[r2SCAN+rVV10] cubic RuAl(100) deposited on monoclinic Y2Si2O7(110), fit 2 (remark: this method failed a lab check: work of separation): work of separation = 1.55 J/m^2
[r2SCAN+rVV10] chalcopyrite AgGaTe2(110) deposited on emplectite BiCuS2(100): work of separation = 0.409 J/m^2, minimum distance across the interface d_min = 2.26 Å, potential step due to the interface dipole = 0.396 eV
[r2SCAN+rVV10] Pnma Cr3C(001) on Ibam Ba2ZnAs2(110) (remark: this method failed a lab check: work of separation): work of separation = 1.44 J/m^2
[r2SCAN+rVV10] orthorhombic CaAg(001) deposited on monoclinic LaTaO4(100) (remark: this method failed a lab check: work of separation): work of separation = 1.26 J/m^2